When WNbMo4 intermetallic (P-3m1, no. 164) is calculated with PBEsol, the elastic stiffness c44 is 136.9 GPa, the Poisson's ratio from the Hill-averaged bulk and shear moduli is 0.309, the longitudinal acoustic velocity (polycrystalline average) is 6.061 km s⁻¹, the isotropic aggregate VS is 3.186 km s⁻¹ and the Debye temperature ΘD from the average sound velocity is 423.5 K.

When CsTl2I3 (P-3m1) is calculated with WC, the hole eff. mass (directional harmonic avg.) is 0.980 m_0, the isotropic shear modulus μ (Hill approximation) is 6.07 GPa, the polycrystalline Young's modulus (Hill) is 16.06 GPa, the elastic stiffness c11 is 22.94 GPa and the elastic stiffness c12 is 8.27 GPa.

We ran PET-OMat-S (machine-learned potential) on Pb3Si2C3 (Fmm2) and found that its cell volume per atom is 20.4 Å³ per atom.

We ran PBEsol on La2Ir2GeSi (P4mm) and found that its isotropic shear modulus μ (Hill approximation) is 45.76 GPa, its polycrystalline Young's modulus (Hill) is 114.7 GPa, its elastic stiffness c11 is 193.8 GPa, its elastic stiffness c12 is 83.25 GPa, its elastic stiffness c13 is 44.79 GPa and its elastic stiffness c33 is 70.75 GPa.